Simulation summary

Calculations on a neutral Pb vacancy (8-fold site) in Ni3Pb2S2 [R-3m] (28-atom cell) with PBEsol (remark: doubtful) yield a net spin moment of the cell of 0.478 μB and a largest spin moment on one atom of 0.041 μB. With PBEsol, we obtain for a neutral N vacancy in monoclinic BaC$_2$N$_2$S$_2$ [C2/c] (supercell of 28 atoms) a net spin moment of the cell of 0.999 μB and a largest spin moment on one atom of 0.291 μB. With revPBE+D3(BJ), we obtain for a neutral Ga-on-As antisite (site 1 of 5) in Ga3Al2As5 [R3m] (40-atom cell) a net spin moment of the cell of 0.092 μB and a largest spin moment on one atom of 0.010 μB. With PBE, we obtain for a neutral P vacancy in cubic GaAl$_3$P$_4$ [P$\bar{4}$3m] (supercell of 32 atoms) a net spin moment of the cell of 0.925 μB and a largest spin moment on one atom of 0.168 μB. With LDA, we obtain for Ti substituting for Sc in ScZnAlO4 [R3m] (1 in 4) a net spin moment of the cell of 0.968 μB and a largest spin moment on one atom of 0.715 μB. Calculations on a neutral Bi vacancy (next to 6 Se) in laitakarite (Bi$_4$Se$_3$) [R$\bar{3}$m] (supercell of 28 atoms) with PBE+D3(BJ) (remark: doubtful: the moment doesn't fit the electron count, so bands are partly filled on this k-mesh) yield a net spin moment of the cell of 0.633 μB and a largest spin moment on one atom of 0.050 μB. Calculations on a neutral Bi vacancy in mullite-type Al$_4$Bi$_2$O$_9$ (supercell of 30 atoms) with PBE yield a net spin moment of the cell of 1.025 μB and a largest spin moment on one atom of 0.291 μB. Calculations on P substituting for S in WMoS2Te2 [P-6m2] (1 in 8) with r2SCAN+rVV10 (remark: doubtful) yield a net spin moment of the cell of 0.231 μB and a largest spin moment on one atom of 0.027 μB.